Hg4AsP7 in P1
functional: r2SCAN
electron band mass: 0.29 mₑ

SbAsTe2Se in Cm
functional: rVV10
remark: doubtful: the gap is so narrow that the bands may be inverted
electron band mass: 0.10 mₑ

BaMg2S3 in Immm
functional: r2SCAN
electron band mass: 0.45 mₑ

K3TeO3F3 in R3
functional: PBEsol
electron band mass: 0.77 mₑ

Cs2TiBr4Cl2 in I4/mmm
functional: optB88-vdW
remark: doubtful
electron band mass: 1.96 mₑ

RbCdClBr2 in P21/m
functional: LAK
electron band mass: 0.40 mₑ

ordered RbAuSe0.75S0.25 in Imm2
functional: TASK
electron band mass: 0.45 mₑ

ordered Mg0.5Hg0.5Se0.25S0.75 in Pm
functional: r2SCAN
electron band mass: 0.18 mₑ

Cs2PdPt2Se4 in Fmmm
functional: MS2
electron band mass: 1.12 mₑ

IrPSe in Pmn21
functional: r²SCAN-L
electron band mass: 0.53 mₑ

MgSnPAs in R3m
functional: HSE06
electron band mass: 0.07 mₑ

CsNaCdSe2 in I-4m2
functional: PBEsol
electron band mass: 0.18 mₑ

LuAlB2O6 in R-3
functional: OFR2
electron band mass: 1.33 mₑ

NaCu3SSe in P3m1
functional: LDA
electron band mass: 0.24 mₑ

ordered In0.25Ga0.25Al0.5Sb0.5As0.5 in Cm
functional: r²SCAN+D3(BJ)-ATM
electron band mass: 0.16 mₑ

CsNaCdO2 in C2/m
functional: PBEsol
electron band mass: 0.29 mₑ

barium titanium sulfide (BaTiS3) in Cmmm
functional: TASK
electron band mass: 0.30 mₑ

Cd2Pb2SeTe3 in R3m
functional: LDA
electron band mass: 0.52 mₑ

B4N3P in Cm
functional: r2SCAN
electron band mass: 0.36 mₑ

SrAg2SiSSe3 in P1
functional: r2SCAN
electron band mass: 0.23 mₑ

AuCuGa2O4 in P-6m2
functional: TASK
electron band mass: 0.49 mₑ

SrHfNb2O8 in P-3m1
functional: TM
electron band mass: 0.98 mₑ

ordered Mg0.25Cd0.75Te0.25S0.75 in Cm
functional: r2SCAN
electron band mass: 0.18 mₑ

ordered Cs0.2Na0.8H in C2/m
functional: LDA
electron band mass: 0.70 mₑ

Li4HgP2 in R-3m
functional: r2SCAN
electron band mass: 0.49 mₑ

ordered Ba0.5Sr0.5TeO3 in R-3
functional: HISS
electron band mass: 1.56 mₑ

Mg6ZnO7 in I4/mmm
functional: r2SCAN
electron band mass: 0.45 mₑ

Mg3MoP4 in Pmn21
functional: mBJ
electron band mass: 1.08 mₑ

RbGaBr2Cl in P-1
functional: r2SCAN
electron band mass: 0.84 mₑ

InGaScAsS3 in Cm
functional: PBEsol
remark: doubtful
electron band mass: 0.21 mₑ

Zr3Pt4Sb4 in I-42m
functional: HISS
electron band mass: 1.16 mₑ

Ti2HgBr4 in C2/m
functional: r2SCAN
remark: doubtful: the gap is so narrow that the bands may be inverted
electron band mass: 1.60 mₑ